AlCoSc<sub>3</sub> [No. 194] by MACE-MPA-0 (machine-learned potential) => Voigt–Reuss–Hill shear modulus 37.64 GPa, Young's modulus (Voigt–Reuss–Hill average) 95.51 GPa, elastic stiffness c11 114.5 GPa, elastic stiffness c12 45.19 GPa, elastic stiffness c13 43.87 GPa, elastic stiffness c33 125.1 GPa
TaAgLi<sub>2</sub>Se<sub>2</sub>S<sub>2</sub> [No. 42] by r²SCAN0 => computed lowest direct bandgap 3.784 eV
Sr<sub>2</sub>OTe [No. 129] by OFR2 => atomic volume 27 Å³/atom
Ag2ZnSiS2Te2 [Pm] by r2SCAN => energy per atom referenced to the Fmm2 atomic arrangement -1.256 meV atom⁻¹
In<sub>2</sub>CuAg<sub>2</sub> [No. 12] by PBEsol => mean distance d<sub>avg</sub> of the 12 nearest atoms from the In site 3.028 Å
ordered In<sub>0.6</sub>Al<sub>0.4</sub>P [No. 160], -2% biaxial strain in the (11-20) plane by r2SCAN => lattice parameter c 48.76 Å, density 4.006 g cm⁻³, mean NN distance 2.420 Å, d<sub>min</sub>(P–first shell) 2.327 Å, longest center-to-vertex distance in the P coordination polyhedron 2.531 Å, strain component in the direction normal to (11-20) 1.430 %
Hf3NbO8 [Cmmm], +4.5% uniaxial strain along [010] by PET-MAD-S 1.6 (machine-learned potential) => energy difference ΔE with respect to the unstrained lattice 36.18 meV atom⁻¹, uniaxial stress σ (positive in tension) 23.71 GPa
zinc-blende Si<sub>0.5</sub>Sn<sub>0.5</sub>, +1.5% biaxial strain in the (111) plane by PET-OMat-S (machine-learned potential) => atomic volume 29 Å³/atom
C<sub>2</sub>H<sub>6</sub>N<sub>4</sub>O<sub>2</sub> [No. 14] by RS-DDH => computed band gap 5.9 eV
YRu2BP [Cmcm] by PBEsol+U+SOC => computed band gap 0.0 eV
ScTa6Nb2 [P-3m1], -2% uniaxial strain along [11-20] by PET-OMat-S (machine-learned potential) => energy difference ΔE with respect to the unstrained lattice 2.460 meV atom⁻¹, uniaxial stress σ (positive in tension) -2.094 GPa
In2SeS [P-3m1] by rev-vdW-DF2 => atomic volume 28 Å³/atom